Task: estimate the DFT-r2SCAN result for the point defect Si_i in GaAs (uncharged) (remark: its structure depends on the supercell's size).
Answer: smallest eigenvalue of the on-site force-constant matrix of Si 8.1 eV/Å², intermediate principal on-site spring constant k_mid of silicon 11.8 eV/Å² and Si self-force constant along the stiffest principal axis 15.7 eV/Å²

Task: estimate the DFT-HSE06 result for the Mg_In–V_In complex in bixbyite In2O3 in Ia-3, #206 (In sites: CN = 6 to O, d_avg = 2.18 Å, and CN = 6 to O, d_avg = 2.19 Å, M = 2 μB (q = 0), 1 μB (q = -1)) (remark: such values missed their lab check).
Answer: E(q = 0, Req of q = -1) − E(q = 0, Req of q = 0) 1.29 eV

Q: What does DFT-r2SCAN give for C bound to the N vacancy in Nb2N in P-31m, #162 (energetically most favorable N site) (remark: not checked against measurements; the lowest interstitial has a host atom off its site, which may take a high barrier to reach; in the undisturbed crystal it would dissolve less, bind to vacancies more strongly and perhaps move faster)?
A: The log₁₀ cv for 50% C trapping at 100 °C (cv in vacancies per host atom) is -26.9, the log₁₀ cv for 50% C trapping at 400 °C (cv in vacancies per host atom) is -14.8 and the log₁₀ cv for 50% C trapping at 800 °C (cv in vacancies per host atom) is -9.2.

Task: estimate the r²SCAN+rVV10 result for PH3 on clean β-Si3N4(10-10) (not dissociated, surface concentration 0.76E14 cm-2).
Answer: Bader net charge on the adsorbed molecule or its fragments 0.10 e and E_vac(after adsorption) − E_vac(before adsorption) -1.36 eV

Q: What does RPBE give for Ti2AlC in P63/mmc, #194 (MAX phase, relaxed shear along [1-100] on (0001)) (remark: the same calculation in r2SCAN missed its lab check)?
A: The theoretical strength in shear τth (first local maximum of the Cauchy stress) is 8.63 GPa.

Task: estimate the r²SCAN with half a core hole result for an O atom (of a hydroxyl; neighbours Zn at 2.01 Å (which has 4 O), In at 2.17 Å (5 O); H at 0.968 Å; 0.97 Å from the defect) at interstitial H (charge +1; as a hydroxyl; nearest metals Zn at 2.4 Å, In at 2.7 Å, In at 2.8 Å, In at 3.0 Å and In at 3.5 Å) in amorphous In-Zn oxide (In:Zn = 5:1) (remark: such values missed their lab check; a learned potential made the glass).
Answer: chemical shift of the O K absorption edge onset vs. the same atom with the defect absent 2.39 eV and O K-edge NEXAFS centroid shift referenced to the same atom without the defect 1.24 eV

Task: estimate the DD-PBE0 on HSE06 geometries result for the Hf_Al–N_O complex in corundum (Al2O3) (charge -1, spin 1/2, about C1 symmetry, nucleus: Hf with 1 N at 2.05 Å and 5 O at 2.06 to 2.21 Å, part of the defect and with the most spin).
Answer: Voronoi spin population of the atom 0.644 electrons

Q: What does DFT-r2SCAN give for Ge_W substitutional defect in amorphous W36Si14N50 (average over sites) (remark: not checked against measurements; a learned potential made the glass; some hops end in hardly any well; only 1 site gave a value; sites were chosen for an easy hop of the host's atom)?
A: The ΔQ relative to W self-diffusion (ΔEm − Eb, vacancy mechanism, Eb > 0 for attraction) is -1.17 eV.

Q: What does ωB97M-V/SMD//B3LYP-D4 give for the third transition state (TS3) in the aqueous H2O2 oxidation of the Ga-P bond of the Ga(OH)2(H2O)-PH2 cluster model of GaP (2 further explicit waters, etchant at 1 mol/L, multistep oxidation; at this point: P-O forms, Ga-P breaks, O-O breaks and H transfer) (remark: probably too high, as this functional overestimates saddles with a long O-O bond)?
A: The bond order (Wiberg) of the Ga–P linkage to the departing fragment is 0.20, the charge of the central Ga in Knizia's intrinsic atomic orbital scheme is 1.31 e and the leaving P atom charge (IAO) is 0.38 e.

Q: What does r²SCAN+rVV10 give for Co(C5H5)(CO)2 adsorbed on the clean Cu(100) surface (not dissociated, surface concentration 0.99E14 cm-2) (remark: this method missed its lab check; partly dissociated, with a bond stretched by over 18%)?
A: The Ead (negative values indicate attraction to the surface) is -2.07 eV.

Task: estimate the HSE06 (relaxed in HSE06) result for H_i defect in amorphous In-Ga-Zn oxide, cation ratio In:Ga:Zn = 2:2:1 (simulation cell of 168 atoms, sample ID 6, Fermi level at the conduction band bottom, energies vs. ½H2) (remark: a learned potential made the glass; not checked against measurements; includes a lasting rearrangement of the glass).
Answer: defect formation energy at the lowest-energy site (q = -1, OH beside two trapped electrons) -0.22 eV

Task: estimate the DFT-r2SCAN result for a Zn atom (bonded to 4 O and 1 H; to 4 O without the defect; 1.81 Å from the defect) at an O vacancy holding two H (charge 0; as two H on metals; the missing O was bonded to 3 In and 1 Ga; nearest metals Ga at 1.9 Å, In at 2.3 Å, In at 2.4 Å, In at 2.8 Å and Zn at 3.3 Å) in InGaZnO4 in a low-density amorphous state at 5.53 g/cm³ (remark: not checked against measurements; a learned potential made the glass; includes a lasting rearrangement of the glass; with the core hole its sign may differ).
Answer: initial-state Zn 1s core-level binding energy shift relative to the Zn average in the defect-free film -0.23 eV and change in the atom's initial-state Zn 1s binding energy on introducing the defect 0.09 eV

Task: estimate the binary-encounter-Bethe (BEB) theory on G0W0 levels//ωB97X-D3(BJ) result for gaseous Si(vinyl)F (name: fluoro(vinyl)silicon) (remark: not checked against measurements).
Answer: total electron impact ionisation cross-section at 70 eV 9.33 Å², total electron impact ionisation cross-section at 100 eV 9.11 Å², total electron impact ionisation cross-section at 200 eV 7.29 Å², total electron impact ionisation cross-section at 500 eV 4.33 Å² and total electron impact ionisation cross-section at 1000 eV 2.64 Å²

Task: estimate the DFT-r2SCAN result for t-Hf0.5Zr0.5O2 (space group P42/nmc) co-doped with 3.12% Al and 3.12% Gd on cation sites plus 1.56% compensating V_O per O site (unstressed, disorder represented by a single Hf15Zr15AlGdO63 quasirandom cell) (remark: the same calculation in r2SCAN+rVV10 missed its lab check; the tetragonal cell is distorted, and is tetragonal only on average; functionals disagree widely).
Answer: orientationally averaged static dielectric constant, clamped cell 69.6, minimum principal static dielectric constant (clamped, constant strain) 19.8, ε2^S (static, ε1^S ≤ ε2^S ≤ ε3^S, principal values) 41.4 and largest principal static relative permittivity ε^S 147.6

Task: estimate the DFT-r2SCAN result for the recoil ejection of Si from the surface of bare Si0.5Ge0.5(100)-p(2×2) with asymmetric dimers (outward normal kick, Si site with 2 Si-Si and 1 Si-Ge bonds to the surface, 0.94 Å down from the uppermost atom, 1.22 nm² surface cell at 0 K) (remark: Bader's method divides the host's own bonds unreliably).
Answer: net Bader charge of the kicked silicon atom prior to recoil -0.15 e, mean Bader charge ⟨q_Ge⟩ of its bonding partners before the recoil 0.01 e and mean Bader charge ⟨q_Si⟩ of its bonding partners before the recoil 0.18 e

Task: estimate the PBEsol + defect scattering theory result for N at a vacancy of Pt near Pt on Al's site in PtAl2 in Fm-3m, #225 (remark: not checked against measurements).
Answer: residual resistivity per atomic percent in the dilute limit 17.7 μΩ cm per at.%

Task: estimate the RPBE on r²SCAN geometries result for an extra Hf atom in amorphous WSi2 (relaxed from the largest voids, mean over sites) (remark: the same calculation in r2SCAN missed its lab check; a learned potential made the glass; single hops understate the barrier to diffusion).
Answer: single-hop diffusion barrier, easiest hop 1.53 eV and dissolution energy at the saddle point of the lowest-barrier hop, relative to bulk Hf 0.42 eV

Task: estimate the r²SCAN ΔSCF on r²SCAN+rVV10 geometries result for an O atom (in NO; bonded to N) of reacted NO (inserted into a surface Si-Si bond) on Si(100)-(2×1), with one H on each dimer atom (coverage 0.85 per nm²) (remark: not checked against measurements; other products may be lower; less sure, as electrons probably drifted into a level that the hole pulls down; about the mean of a spin-split line).
Answer: XPS chemical shift of O 1s vs. O bonded to 2 H in H2O(g) -5.03 eV and screening contribution to the O 1s binding energy shift with respect to O bound to 2 H atoms in gaseous H2O -5.53 eV

Q: What does DFT-r2SCAN give for an In atom (bonded to 5 O and 1 H; to 6 O without the defect; 2.03 Å from the defect) at an O vacancy holding one H (charge +1; as H on metal; the missing O was bonded to 2 In and 2 Zn; nearest metals Zn at 1.8 Å, In at 2.2 Å, In at 2.2 Å, Zn at 2.9 Å and Zn at 3.5 Å) in amorphous In-Ga-Zn-O (In:Ga:Zn = 5:1:3) (remark: such values missed their lab check, which had only other elements; a learned potential made the glass)?
A: The ¹¹⁵In NQCC (C_Q) is 106 MHz and the electric field gradient asymmetry parameter is 0.72.

Q: What does DD-r²SCAN give for the V_O–V_Zr complex in ordered Hf0.5Zr0.5O2 in Pc, #7 (on the O sublattice with 2 Hf and 1 Zr neighbours, average bond length 2.11 Å, total magnetization 1 μB for q = +1 and 0 μB for q = 0, in a metastable structure at q = 0) (remark: such values missed their lab check)?
A: The vertical PL energy, conduction band electron captured by the defect at q = +1 is 2.78 eV and the optical ionization energy (vertical) for electron detrapping from charge 0 is 5.99 eV.

Q: What does DFT-HSE06 give for the Mn_Ga–P_N complex in GaN (charge 0, spin 2, about C3v symmetry, nucleus: N with 3 Ga at 1.92 to 1.94 Å and 1 Mn at 1.99 Å, 1.99 Å from the atom with the most spin, mean of 3 alike)?
A: The ¹⁴N A-tensor eigenvalue of smallest magnitude is -0.43 MHz, the ¹⁴N A-tensor eigenvalue of intermediate magnitude is 0.59 MHz, the principal ¹⁴N hyperfine coupling constant of largest magnitude is 1.09 MHz and the core-polarization correction to the ¹⁴N Fermi-contact hyperfine coupling is -0.19 MHz.

Task: estimate the ωB97X-D3(BJ) result for the gas-phase silylation Zr(N(CH3)2)4 + SiH4 → Zr(N(CH3)2)3(SiH3) + HN(CH3)2.
Answer: Zr-Si distance (new bond, first product) 2.74 Å, MBO(Zr–Si) for the new bond in the first product 0.88, Hirshfeld partial charge on the Zr atom of the first product 0.56 e, r(H–N) for the bond formed in the second product 1.01 Å and Mayer bond index for the H-N bond formed in the second product 0.98

Q: What does HSE06 ΔSCF on r²SCAN+rVV10 geometries give for a C atom (bonded to 2 H, N and C; one of 3 alike) of intact adsorbed Zr(NEtMe)4 on ZrO2(-111) (monoclinic, clean surface) (coverage 0.75 × 10¹⁴ cm⁻²) (remark: its lab check passed, but had no case like this)?
A: The C 1s binding energy (referenced to the vacuum level of the adsorbate-free surface, calibrated to one measured line) is 290.35 eV.

Task: estimate the r²SCAN+rVV10 result for the band of the Si-O stretch of OH bonded to Si (mixed with the bend of OH bonded to Si; motion of the slab's own bonds; 9 modes per cell) at the reacting site before the step O-H* + Si(nPr)(OMe)3 → O-Si(nPr)(OMe)2* + MeOH on OH-terminated α-cristobalite SiO2(101) with 4.9 single Si-OH groups per nm² (cell covering 1.6 square nanometres) (remark: not checked against measurements).
Answer: out-of-plane IR intensity per cell 730 km/mol